Simulation summary

Zr2TaC2 (C2/c); DFT-r2SCAN; C44 122 GPa; C55 174 GPa; C66 104 GPa; C15 -29.5 GPa; C25 6.6 GPa; C35 -4.6 GPa
monoclinic CuAgGa (C2/m, No. 12); DFT-r2SCAN; C44 49.1 GPa; C55 43.7 GPa; C66 41.9 GPa; C15 9.9 GPa; C25 3.2 GPa; C35 -25.6 GPa
C12H8Hg2I4N6 (P-1); r2SCAN+rVV10; C45 -1.0 GPa; C46 2.6 GPa; C56 -0.5 GPa
monoclinic C6H13O3P (P21/m, No. 11); r2SCAN+rVV10; C46 -0.2 GPa